Q: What does DFT-HSE06 give for an O vacancy (charge +1; the missing O was bonded to 4 Zn; nearest metals Zn at 1.8 Å, Zn at 2.1 Å, Zn at 2.7 Å, Zn at 2.8 Å and Ga at 3.5 Å) in amorphous In-Ga-Zn-O (In:Ga:Zn = 1:3:6) (remark: not checked against measurements; a learned potential made the glass)?
A: The energy measured from the midpoint of the two neighbouring charge states' energies (never thermodynamically stable if positive) is 0.18 eV.

Task: estimate the HISS result for a N antisite on the Si site in β-silicon nitride (P6_3/m, hexagonal) (spin magnetic moments of 0 and 1 μB in charge states -1 and -2, respectively).
Answer: mass-weighted structural difference ΔQ = (Σ mi ΔR_i²)^½ between charge states -1 and -2 1.26 amu^½ Å and largest shift in atomic position between the relaxed -1 and -2 charge states 0.24 Å

Q: What does DFT-HSE06 give for Pca2₁ HfO2 with 9.38% Pb on cation sites, compensated by vacancies on 4.69% of O sites (σ = 0, single SQS configuration, Hf29Pb3O61)?
A: The mean strain-clamped static permittivity, electronic plus ionic is 23.3, the static relative permittivity εr along the long axis a at constant strain is 20.9, the ε22(0), electronic plus ionic, at fixed strain is 22.8 and the εc at fixed strain (static, polar axis) is 26.3.

Q: What does ωB97M-V//ωB97X-D3(BJ) give for the gas-phase reaction Al(CH3CH(CH3)O)(CH3)2 + Si(OOH)(OSiH3)3 → Al(OOSi(OSiH3)3)(CH3CH(CH3)O)(CH3) + CH4 (second reactant: a molecular model of a hydroperoxide; surface modeled: silica) (remark: not checked against measurements; another of the model's groups binds in the highest saddle, which may lie too low)?
A: The 298 K activation enthalpy for the singlet channel measured from the separated-reactant asymptote is -32.3 kJ mol⁻¹.

Task: estimate the ωB97M-V//ωB97X-D3(BJ) result for the gas-phase ion-pair dissociation e⁻ + VOBr2 → VBr2⁺ + O⁻ + e⁻ (remark: not checked against measurements; unsure, as CCSD(T) disagrees).
Answer: thermochemical threshold Eth(0 K) 12.99 eV

Q: What does r²SCAN-D4/SMD//B3LYP-D4 give for the aqueous-phase reaction of HF2⁻ with Si(OSiH3)3-Cl (a cluster representing SiO2 with residual chlorine) that breaks the Si–Cl bond (3 added explicit waters, c(etchant) = 1 mol/L, along the associative path) (remark: this method missed its lab check; the change with temperature is unreliable)?
A: The log10 of the pseudo-first-order Eyring rate constant per bond in s⁻¹ at 80 °C and 1 mol/L etchant is 5.6.

Q: What does G0W0 from r²SCAN + r²SCAN relaxation energies give for Al at an interstitial site in cubic diamond (carbon) (remark: a lower state may be missing; not converged with the cell's size; the host's gap may be too narrow; not checked against measurements)?
A: The E(0/1−) - E_VBM is 2.77 eV and the E(1−/2−) - E_VBM is 4.90 eV.

Q: What does ωB97X-D3(BJ) give for gaseous InMe2(PH3) (name: dimethyl(phosphine)indium)?
A: The Hirshfeld atomic charge of In is 0.24 e, the Hirshfeld partial charge on each Me ligand is -0.21 e, the Hirshfeld charge of the phosphine ligand is 0.19 e, the Hirshfeld Nα − Nβ for the In atom is 0.69, the Hirshfeld spin on each CH₃ ligand is 0.11 and the Hirshfeld spin population on the PH₃ ligand is 0.09.

Task: estimate the PBE0-D3(BJ)//ωB97X-D3(BJ) result for the gas-phase ion-pair formation e⁻ + TiCl4(NCMe) → TiCl4⁻ + MeCN⁺ + e⁻ (NCMe: acetonitrile) (remark: not checked against measurements).
Answer: thermochemical threshold Eth(0 K) 9.35 eV

Q: What does PBE0-D3(BJ) on r²SCAN+rVV10 geometries give for the reaction Si-Si + HF → Si-F + H-Si of one molecule with one Si-Si bond in hydrogenated amorphous silicon, with 10% H (modelled as H12Si108) (at the bond with the lowest transition state found) (remark: barely checked against measurements; a learned potential made the glass; probably about 0.2 eV too low, to judge by coupled cluster on molecules)?
A: The ETS − E(lowest state of the molecule beside the bond) is 0.37 eV.

Task: estimate the optB88-vdW//r²SCAN+rVV10 result for the reaction RuO4 → RuO3* + O* at a full inhibitor layer of 1,2,4-triazole (bound by triazole → C2H2N3* + ½ H2; 5.6 per nm²) on bare (100) face of TiN (1.78 nm² supercell) (remark: not checked against measurements; from a constrained structure, not a true saddle; the top may be a constrained point on the way into the layer).
Answer: transition-state energy relative to the separated reactants 0.94 eV and shift of the transition-state energy by the inhibitor, inhibited less uninhibited surface, each at its best site 7.01 eV

Task: estimate the DFT-HSE06 result for Hf on Si's site next to a vacancy of O in α-quartz SiO2 (P3221) (charge +1, spin 1/2, about C1 symmetry, nucleus: O with 1 Si at 1.63 Å and 1 Hf at 1.88 Å, 4.57 Å from the atom with the most spin) (remark: this charge is never the stable one).
Answer: isotropic hyperfine interaction with the oxygen-17 nucleus -3.74 MHz, ¹⁷O anisotropic hfi parameter (A∥ − a)/2 -2.53 MHz, CQ(¹⁷O) -2.90 MHz, electric field gradient asymmetry parameter 0.37, atomic spin population (Voronoi partitioning) 0.015 electrons and s-orbital spin population in the atom's PAW sphere 0.001 electrons

Q: What does r²SCAN+rVV10 give for Al–Ce co-doped polar o-phase ZrO2 (Pca2_1) with Al on 6.25% and Ce on 3.12% of cation sites, compensated by vacancies on 1.56% of O sites (σ = 0, single SQS configuration, Zr29Al2CeO63) (remark: not checked against measurements)?
A: The average high-frequency dielectric constant ε∞ is 5.02.

Q: What does LC-ωPBE-D3(BJ)/SMD//B3LYP-D4 give for the cleavage of the Ga–P bond by HF in water for the Ga(OH)2(H2O)-PH2 cluster model of GaP (extra explicit H2O: 6, etchant: 1 mol/L, path: alternative to lowest found, mechanism: metal binds incoming group first) (remark: this method missed its lab check; the metal has fewer neighbors than in many solids, so may react far more easily than its film; the metal may hold too few waters; ωB97M-V's barriers on metals are below measured ones)?
A: The Gibbs energy of activation at 25 °C taken as the largest increase from the reactants or any preceding minimum is 58.0 kJ mol⁻¹.

Q: What does optB88-vdW//rev-vdW-DF2 give for the dissociation step *Al(CH3)2Cl → *Al(CH3)Cl + *CH3 on the (110) facet of NiAl terminated by both Al and Ni (remark: the same calculation in rev-vdW-DF2 missed its lab check)?
A: The ETS − EIS, with the adsorbed reactant as initial state is 0.29 eV and the ETS − E(gas-phase reactant) is -0.92 eV.

Task: estimate the HSE06 on r²SCAN geometries result for heavily phosphorus-doped Si3Ge (P-4m2, doping concentration 7.5 × 10²⁰ cm⁻³, 2.08% of the Si sublattice) (ordered alloy, periodic array of neutral dopants, site beside 4 Si, at the undoped r2SCAN lattice, site symmetry -42m, no spin-orbit coupling) (remark: not checked against measurements; another form is close in energy, and other methods may prefer it).
Answer: rigid-band EF − E_CBM of the pure host at equal electron concentration 0.404 eV and electronic density of states at EF from the undoped band structure, rigidly filled with the same number of conduction electrons 4.1e+21 per eV per cm³